DFT results

r²SCAN+rVV10 run on Ca11Bi10 intermetallic (space group I4/mmm, no. 139), (001) facet, a half layer of Bi termination above 4 Ca finished: work function = 3.89 eV